Formula	Case	Functional	Remark	Result
Si(001)-(2×1) with SB steps having rebonded edges and H passivation away from the reaction site	reaction PH2C(CH3)3(g) → PHC(CH3)3* + H* (dissociative adsorption) at two neighbouring rebonded atoms at a step's foot (bare Si and bare Si), 4.73 nm² cell	RPBE//r2SCAN+rVV10	r2SCAN+rVV10 missed its lab check on barriers	activation barrier relative to the adsorbed state 0.20 eV; ΔE‡ measured from the infinitely separated reactants -0.55 eV; reverse barrier height Eb,rev 1.31 eV
α-cristobalite SiO2(101) with 4.9 single Si-OH groups per nm²	reaction O-GaMe2* → O-Ga(CH2)* + CH4 (hydrogen transfer between ligands; following O-H* + GaMe3 → O-GaMe2* + CH4; the grafted Ga is bonded to one O and one OH of the surface), 1.63 nm² cell	RPBE//r2SCAN+rVV10	not checked against measurements; a lower path may exist	activation energy barrier (Ea) 3.55 eV
H-covered Si(001)-2×1, strained by −3.0% in its plane	reaction C (second layer) + Si (top layer) → C (top layer) + Si (second layer) (direct exchange between the top two layers; the two bonded atoms swap places directly, with no adatom or vacancy to help), 2.22 nm² cell	HSE06-D3(BJ)//r2SCAN+rVV10 with a ωB97M-V cluster correction	not checked against measurements	activation energy barrier (Ea) 3.40 eV; reverse barrier height Eb,rev 3.52 eV
Cu2O(100) with 5.6 bridging OH/nm² (model of native copper oxide)	reaction O-H* + RuCp2 → O-Ru(C5H5)* + CpH (RuCp2 = bis(cyclopentadienyl)ruthenium), 1.43 nm² cell	rev-vdW-DF2//r2SCAN+rVV10	r2SCAN+rVV10 missed its lab check on barriers	activation energy from the adsorbed state 2.04 eV; transition-state level, with the zero of energy at the separated reactants 1.39 eV
otherwise clean Si(001)-2×1, with its top layer of Ge	reaction CH(CH3)2* → H* + C3H6(g) (β-hydride elimination; the group's β H atom goes to a surface Ge atom that is two bonds from its site) at the two atoms of one dimer (Ge-CH(CH3)2 and Ge-H), 2.36 nm² cell	r2SCAN+rVV10	not checked against measurements; a spin crossing wasn't calculated; a state with two lone dangling bonds may have a lower, spin-polarized form	reaction barrier 1.75 eV; transition-state energy relative to the adsorbed products 0.70 eV; overall kinetic barrier (largest E_later − E_earlier over all pairs of states, counting desorption) 1.90 eV
hydroxyl-covered α-Al2O3(0001) surface bearing 15.3 bridging OH groups nm⁻²	reaction O-H* + SiMe3(NC4H8) → O-SiMe3* + pyrrolidine (first ligand exchange), 1.37 nm² cell	HSE06-D3(BJ)//r2SCAN+rVV10	r2SCAN+rVV10 missed its lab check on barriers	activation barrier relative to the adsorbed state 2.04 eV; ΔE‡ measured from the infinitely separated reactants 1.05 eV; barrier for the back reaction of the adsorbed products 2.13 eV; overall kinetic barrier for reaction and desorption (largest cumulative climb between any state and a later one) 2.04 eV
β-Si3N4(0001) surface with 6.0 NH2/nm² and 6.0 NH/nm²	reaction N-BCl2* + NH3 + NH3 → N-BCl(NH2)* + NH3·HCl (co-reactant's ligand exchange; following N-H* + BCl3 → N-BCl2* + HCl; the grafted B is bonded to one NH of the surface), 1.50 nm² cell	HSE06-D3(BJ)//r2SCAN+rVV10	r2SCAN+rVV10 missed its lab check on barriers	activation barrier relative to the adsorbed state 0.48 eV; ΔE‡ measured from the infinitely separated reactants -0.88 eV; barrier for the back reaction of the adsorbed products 0.63 eV
a-HfO2 with a surface OH coverage of 6.7 per nm²	reaction O-H* + MoCl5 → O-MoCl4* + HCl at a full inhibitor layer of ethanol (bound by EtOH + OH* → C2H5O* + H2O; 5.9 per nm²), less one molecule per cell,, 1.19 nm² cell	rev-vdW-DF2//r2SCAN+rVV10	not checked against measurements; from a constrained structure, not a true saddle; its electronic state is in doubt; one patch of a glass that a learned potential made	activation energy from the adsorbed state 0.50 eV
bare W(110)	reaction SiMe2(nOct)(NMe2) → SiMe2(nOct)* + NMe2* (SiMe2(nOct)(NMe2) = (dimethylamino)dimethyl(octyl)silane), 1.48 nm² cell	r2SCAN+rVV10	this method missed its lab check on barriers; a lower path may exist; crowded by its periodic images	activation energy from the adsorbed state 0.69 eV; transition-state level, with the zero of energy at the separated reactants -1.57 eV
clean (11-20)-oriented AlN surface	reaction NH3(g) → NH2* + H* (dissociative adsorption; NH2 goes to the Al atom and H to the N atom) at two bonded surface atoms (bare Al and bare N), 1.07 nm² cell	HSE06-D3(BJ)//r2SCAN+rVV10	r2SCAN+rVV10 missed its lab check on barriers	activation barrier relative to the adsorbed state 1.32 eV; ΔE‡ measured from the infinitely separated reactants -0.69 eV; reverse barrier height Eb,rev 0.93 eV
bare Mo(110)	reaction SiMe3(OMe) → C4H11OSi* + H* (by C-H scission; SiMe3(OMe) = methoxytrimethylsilane), 1.12 nm² cell	r2SCAN+rVV10	this method missed its lab check on barriers	activation energy from the adsorbed state 0.46 eV; transition-state level, with the zero of energy at the separated reactants -0.59 eV
H/Ru(0001) (θ = 1 ML, fcc hollows)	reaction BuSH → SH* + C4H9* (BuSH = butanethiol), 1.01 nm² cell	rev-vdW-DF2//r2SCAN+rVV10	r2SCAN+rVV10 missed its lab check on barriers	activation energy from the adsorbed state 1.60 eV; transition-state level, with the zero of energy at the separated reactants 1.04 eV
bare (001) face of tetragonal-phase SrTiO3, terminated by a SrO plane	etch step CH3Cl(g) → CH3 (on 1 O and 1 Sr) + Cl (on 2 Sr) (CH3Cl breaking its C-Cl bond), 1.21 nm² cell	HSE06-D3(BJ)//r2SCAN+rVV10	not checked against measurements	activation barrier relative to the adsorbed state 1.21 eV; relative energy of the transition state, with the separated reactants as zero 0.66 eV; transition-state energy relative to the final state, ETS − EFS 2.72 eV
otherwise H-terminated Ge(001)-(2×1)	reaction SiH2Cl2(g) → SiHCl2* + H* (dissociative adsorption) at the two atoms of one dimer (bare Ge and bare Ge), 2.56 nm² cell	r2SCAN+rVV10	this method missed its lab check on barriers	activation barrier relative to the adsorbed state 0.46 eV; ΔE‡ measured from the infinitely separated reactants 0.05 eV; reverse barrier height Eb,rev 1.86 eV; Ea,overall (largest energy increase from any state to a later one) 0.46 eV
amorphous Na2Si2O5 network	reaction Si-O + H2O → Si-OH + H-O of one molecule with one Si-O bond, at the bond with the lowest transition state found	r2SCAN on r2SCAN+rVV10 geometries	barely checked against measurements; a learned potential made the glass; probably about 0.2 eV too low, to judge by coupled cluster on molecules; the search is unsure in glasses with a metal; the attacked bond doesn't fully break; includes the molecule's move from another atom, where it may react more easily	reaction barrier measured from the molecule's most stable state beside the bond 0.71 eV
clean Si(001)-2×1, with one Sb atom just under the site	reaction AsH3(g) → AsH2* + H* (dissociative adsorption) at the two atoms of one dimer (bare Si and bare Si), 2.36 nm² cell	rev-vdW-DF2//r2SCAN+rVV10	r2SCAN+rVV10 missed its lab check on barriers; its electronic state is in doubt	activation barrier relative to the adsorbed state 0.66 eV; ΔE‡ measured from the infinitely separated reactants -0.19 eV; reverse barrier height Eb,rev 1.86 eV
bare InAs(111)B surface in its (2×2) phase	reaction H2S(g) → SH* + H* (dissociative adsorption) at two atoms of one trimer (bare As and bare As), 1.92 nm² cell	RPBE//r2SCAN+rVV10	r2SCAN+rVV10 missed its lab check on barriers	activation barrier relative to the adsorbed state 1.39 eV; ΔE‡ measured from the infinitely separated reactants 1.55 eV; Ea,overall (largest energy increase from any state to a later one) 1.55 eV